First-principles data

F at a vacancy trap on the V sublattice of NV (P-6m2, no. 187) (F next to 2 V and 4 N) was studied in PBEsol on rescaled r2SCAN geometries (remark: not checked against measurements), where its binding energy Eb between the vacancy and the F interstitial (zero-point vibrations omitted, positive if binding is favourable) equals 2.60 eV and its energy released when the vacancy captures an interstitial F atom (positive if exothermic, with r²SCAN zero-point correction) equals 2.63 eV.

Within RPBE on rescaled r2SCAN geometries, one F atom captured by the Ta monovacancy in AlCTa2 (P6_3/mmc, no. 194) (F next to 3 Al and 1 Ta) (remark: not checked against measurements) is found to have a binding energy Eb between the vacancy and the F interstitial (zero-point vibrations omitted, positive if binding is favourable) of 0.93 eV and an energy released when the vacancy captures an interstitial F atom (positive if exothermic, with r²SCAN zero-point correction) of 0.92 eV.